the reactant complex of the gas-phase silylation RuF5 + SiH4 → Ru(SiH3)F4 + HF, quartet / ωB97X-D3(BJ) / Ru-F distance (bond that the reaction breaks): 1.83 Å / Ru-F Mayer bond order (bond that the reaction breaks): 0.88 / H-Si distance (bond that the reaction breaks): 1.55 Å / H-Si Mayer bond order (bond that the reaction breaks): 0.57 / Ru-Si distance (bond that the reaction forms): 3.02 Å / Ru-Si Mayer bond order (bond that the reaction forms): 0.22